First-principles data

## Si(100)(2×1) with 0.5 ML OH and 0.5 ML H paired on each dimer, with OH confined to one side of the row, reacted N2O (split into N2 (with no bond to the surface) and O (on Si)), surface coverage 0.85 nm⁻²
r2SCAN on r2SCAN+rVV10 geometries results
remark: other products may be lower
vacuum-level shift upon adsorption (vs. the adsorbate-free surface): -0.01 eV

## amorphous InGaZnO4 surface at a coverage of 6.9 OH per nm², reacted Si2Cl6 (split into Cl5Si2 (on O) and Cl (on Ga)), surface coverage 0.86 nm⁻²
r2SCAN on r2SCAN+rVV10 geometries results
remark: one small patch, and a learned potential made the glass; the surface is metastable, as it has a lower form; other products may be lower
vacuum-level shift upon adsorption (vs. the adsorbate-free surface): 0.66 eV

## bare wurtzite ZnO(10-10) surface, adsorbed product of the step MoO2Cl* → MoO2* + Cl* (earlier: MoO2Cl2 dissociates at its bond to Cl), surface coverage 0.75 nm⁻²
r2SCAN on r2SCAN+rVV10 geometries results
remark: the product may have lower forms
vacuum-level shift upon adsorption (vs. the adsorbate-free surface): 0.84 eV

## bare AlN(10-10), intact adsorbed acetic acid, coverage 1.08 per nm²
r2SCAN on r2SCAN+rVV10 geometries results
remark: at best metastable, as a reacted form is lower
vacuum-level shift upon adsorption (vs. the adsorbate-free surface): 0.72 eV

## β-Si3N4(0001) with 6.0 NH2 and 6.0 NH per nm², adsorbed product of the step N-H* + N-Hf(NMe2)3* → (N)2Hf(NMe2)2* + HNMe2 (earlier: Hf(NMe2)4 binds at N-H and loses NMe2 as HNMe2), coverage 0.67 per nm²
r2SCAN on r2SCAN+rVV10 geometries results
remark: the product may have lower forms
vacuum-level shift upon adsorption (vs. the adsorbate-free surface): 0.28 eV

## amorphous SiO2 surface with Si-CH3 species at an areal density of 4.1 nm⁻², intact adsorbed AlMe3, surface coverage 0.69 nm⁻²
r2SCAN on r2SCAN+rVV10 geometries results
remark: one small patch, and a learned potential made the glass; at best metastable, as a reacted form is lower
vacuum-level shift upon adsorption (vs. the adsorbate-free surface): 0.61 eV

## amorphous Al2O3 surface at a coverage of 7.2 OH per nm², reacted ZnEt2 (split into C2H5Zn (on O) and C2H5 (on Al)), surface coverage 0.45 nm⁻²
r2SCAN on r2SCAN+rVV10 geometries results
remark: one small patch, and a learned potential made the glass; the surface is metastable, as it has a lower form; other products may be lower
vacuum-level shift upon adsorption (vs. the adsorbate-free surface): 0.05 eV

## clean (-111) face of HfO2 in the monoclinic phase, intact adsorbed MoF6, surface coverage 0.76 nm⁻²
r2SCAN on r2SCAN+rVV10 geometries results
remark: at best metastable, as a reacted form is lower
vacuum-level shift upon adsorption (vs. the adsorbate-free surface): 0.45 eV

## pristine MgO(100), intact adsorbed AlMe3, surface coverage 0.71 nm⁻²
r2SCAN on r2SCAN+rVV10 geometries results
vacuum-level shift upon adsorption (vs. the adsorbate-free surface): 0.48 eV

## OH-terminated m-ZrO2(-111) (4.5 bridging OH nm⁻²), reacted benzotriazole (split into C6H4N3 (on Zr) and H (on O)), surface coverage 0.75 nm⁻²
r2SCAN on r2SCAN+rVV10 geometries results
remark: other products may be lower
vacuum-level shift upon adsorption (vs. the adsorbate-free surface): -0.27 eV